DFT results

1. 2H-MoSe2 (P63/mmc), interstitial Fe: r2SCAN+rVV10 with HSE06 band edges (remark: a lower state may be missing) zero-phonon line energy E_ZPL for capture of a hole by the defect with charge 0 0.94 eV, Franck–Condon relaxation energy on hole trapping by the 0 charge state 0.12 eV, average phonon energy ⟨ħω⟩ for hole trapping at a defect of charge 0 27 meV, lower limit of the Huang-Rhys parameter for hole capture at q = 0 4.6, classical hole capture barrier (q = 0) 1.34 eV, 300 K emission peak width (FWHM) for capture of a VBM hole by the 0 charge state 0.20 eV
2. bare Ir(111), band of the bend of IrH bonded to 9 Ir (the higher in wavenumber of 2 such; one mode per cell) at the reacting site before the step Br* + H* → HBr (earlier: HBr dissociates at a bond to H), 1.0 nm² cell: r2SCAN+rVV10 (remark: such values missed their lab check in r2SCAN+rVV10) harm. freq. 463 cm-1, vibrational wavenumber in the harmonic approximation with hydrogen exchanged for deuterium 328 cm-1